DFT results

When Cr_Al at the (111) CTB in cubic Al (space group Fm$\bar{3}$m) is calculated with r2SCAN meta-GGA, the nearest-neighbour distance of Cr at the site closest to the fault plane is 2.786 Å, the d$_{NN}$(Cr) far from the fault is 2.78 Å and the V$_{rel}$ (far from the fault) is -3.2 Å3. We ran GGA-PBEsol on Ir-site Cr impurity at the 60° dislocation (b = 1/2⟨110⟩) in cubic Ir (space group Fm$\bar{3}$m) (b = 1/2⟨110⟩, line direction ⟨110⟩, slip plane (111), defect spacing of 8.1 Å along the line) and found that its shortest interatomic distance to Cr at the core is 2.57 Å, its Löwdin charge on Cr at the dislocation core is 0.28 e, its distance from the dislocation core center to the most stable site is 5.6 Å and its excess Voronoi volume of its most stable site in the clean dislocation core is -3.2 %. When Cr_Mo at the 1/2⟨111⟩ edge dislocation in cubic Mo (space group Im$\bar{3}$m) (b = 1/2⟨111⟩, line direction ⟨112⟩, slip plane (110), defect spacing of 7.7 Å along the line) is calculated with GGA-PBEsol, the shortest interatomic distance to Cr at the core is 2.35 Å, the Löwdin charge on Cr at the dislocation core is 0.28 e, the distance from the dislocation core center to the most stable site is 1.0 Å and the excess Voronoi volume of its most stable site in the clean dislocation core is -3.4 %. We ran GGA-PBEsol on Cu-site Cr impurity at the 60° dislocation (b = 1/2⟨110⟩) in cubic Cu (space group Fm$\bar{3}$m) (b = 1/2⟨110⟩, line direction ⟨110⟩, slip plane (111), defect spacing of 7.6 Å along the line) and found that its Cr nearest-neighbour distance in bulk is 2.53 Å, its net charge on the chromium atom from Löwdin population analysis, in the bulk is 0.03 e and its m$_{Hirshfeld}$(Cr) in the bulk is 2.91 Bohr magnetons.